First-principles data

the gas-phase dissociative electron attachment e⁻ + MoEtCl → MoCl + C2H5⁻ was studied in r2SCAN-D4//ωB97X-D3(BJ) (remark: not checked against measurements), where its thermochemical threshold E_th(0 K) equals 2.81 eV.

the gas-phase dissociative electron attachment e⁻ + Ir(EtCp)2 → Ir(EtCp)⁻ + EtCp was studied in PBE0-D3(BJ)//ωB97X-D3(BJ) (remark: not checked against measurements), where its thermochemical threshold E_th(0 K) equals 3.51 eV.

the gas-phase dissociative ionization e⁻ + CHF2OCH3 → CHF2O + CH3⁺ + 2 e⁻ (parent molecule: difluoromethyl methyl ether) was studied in B2GP-PLYP-D3(BJ)//ωB97X-D3(BJ) (remark: this method's mean absolute error is over its lab check's limit), where its thermochemical threshold E_th(0 K) equals 13.62 eV.

Within r2SCAN-D4//ωB97X-D3(BJ), Cl⁺ fragment ion production via e⁻ + SbCl₃(NH₃) → SbCl₂(NH₃) + Cl⁺ + 2e⁻ in the gas phase (remark: not checked against measurements) is found to have a thermochemical threshold E_th(0 K) of 16.51 eV.